DFT results

silicon-I, complex of bismuth at a substitutional site and germanium at a substitutional site by HSE06 → total magnetic moment in charge state +1 0 μ_B
Mg₆Bi₂PN(111) surface [Fm3̄m, #225], top layer a half-occupied layer of P, then Bi by r2SCAN → surface energy γ 1.01 J m⁻²
MgPd4Au3 [I4/mmm], (114) surface, ending in MgPd4Au3 over MgPd4Au3 by r2SCAN → work function Φ 4.95 eV
C₄H₆N₈S₂ [P2₁/c, #14] by r2SCAN+rVV10 with HSE06 band edges → n-type Fermi-level limit below the conduction band edge 1.35 eV
CuAuBr₂Cl₂ [C2/c, #15] by r2SCAN+rVV10 → formation energy per atom -0.41 eV/atom
ordered Sn₀.₂₅Ge₀.₇₅O₂ [Immm, #71], antisite germanium on the tin sublattice, under the most favorable growth conditions for the defect by r2SCAN with HSE06 band edges (remark: further charges may be stable; Its formation energy is below zero at every Fermi level, so either the crystal takes up this defect in bulk, or a competing phase that would limit it isn't listed) → defect formation energy E^f for a mid-gap Fermi level -0.48 eV
Cs₂AgCl₃(012) surface [Pnma, #62], top layer Cs, then AgCl₂, Cs and Cl by r2SCAN+rVV10 → surface energy γ 0.30 J m⁻²
cation-ordered rocksalt lithium orthoniobate, electron self-trapping by r2SCAN → self-trapping energy 0.64 eV, level depth from the CBM (E_CBM − E) 1.82 eV, lattice deformation energy 1.18 eV